Calculated properties

- Ru growth on Ru(101̄5) by thermal ALD, half-cycle A: Ru(Me-amd)2(CO)₂, half-cycle B: N₂H₄, doses: 10 Pa for 2 s then 100 Pa for 10 s, with 5 s purges, Me-amd: N,N'-dimethylacetamidinate: a mean-field microkinetic model on rev-vdW-DF2 (worse than guessing on published processes) (remark: this model missed its lab check; every site acts as a step edge in the model; the precursor already loosens a ligand as it lands; the model has no sink for the precursor's carbon, so any that stays limits growth; no sign that the precursor is stable; the precursor may go on decomposing, so the real window may end far lower; the film may be impure; by-products leave only because the model's crowding weakens their binding; the window has gaps) atomic layer deposition window, upper temperature (scanned 50–400 °C) 400 °C
- thermal ALD growth of rhodium on Rh(111) using Rh(acac)(CO)₂–O₃–H₂ cycles, doses: 10 Pa for 2 s then 100 Pa for 10 s then 100 Pa for 10 s, with 5 s purges, acac: acetylacetonate: a mean-field microkinetic model on optB88-vdW//rev-vdW-DF2 (worse than guessing on published processes) (remark: this model missed its lab check; the model has no sink for the precursor's carbon, so any that stays limits growth; no sign that the precursor is stable) atomic layer deposition window, upper temperature (scanned 50–400 °C) 225 °C
- thermal ALD of Mo on Mo(321) from MoCp(CO)2(NO), then O2, doses: 10 Pa for 2 s then 100 Pa for 10 s, with 5 s purges: a mean-field microkinetic model on RPBE//rev-vdW-DF2 (worse than guessing on published processes) (remark: this model missed its lab check; every site acts as a step edge in the model; the model has no sink for the precursor's carbon, so any that stays limits growth; no sign that the precursor is stable; saturation is unsure, as dense layers rebuild the surface) atomic layer deposition window, upper temperature (scanned 50–400 °C) 400 °C
- thermal ALD of Ir on Ir(211) from Ir(CH2CHCH2)3, then H2O, doses: 10 Pa for 2 s then 100 Pa for 10 s, with 5 s purges: a mean-field microkinetic model on r2SCAN+rVV10//rev-vdW-DF2 (worse than guessing on published processes) (remark: this model missed its lab check; every site acts as a step edge in the model; the precursor already loosens a ligand as it lands; the model has no sink for the precursor's carbon, so any that stays limits growth; no sign that the precursor is stable; near this end, growth that counts as self-limited may still rise with the dose) atomic layer deposition window, upper temperature (scanned 50–400 °C) 350 °C